Simulation summary

gas-phase reaction Te(NMe2)2 → Te(NMe2) + NMe2
functional: PBE0-D3(BJ)
Te-N bond distance to the departing ligand in the reactant complex: 2.005 Å
summed Wiberg-Mayer bond order to the departing ligand: 0.88
compliance-based force constant of the bond that breaks: 250 N/m
net Bader charge on the leaving group in the reactant: -0.46 e
vertical electronic dissociation energy (unrelaxed fragments): 186 kJ mol⁻¹

gas-phase reaction TeMe(NHtBu) → TeMe + NHtBu
functional: PBE0-D3(BJ)
Te-N bond distance to the departing ligand in the reactant complex: 2.027 Å
summed Wiberg-Mayer bond order to the departing ligand: 0.92
compliance-based force constant of the bond that breaks: 238 N/m
net Bader charge on the leaving group in the reactant: -0.42 e
vertical electronic dissociation energy (unrelaxed fragments): 237 kJ mol⁻¹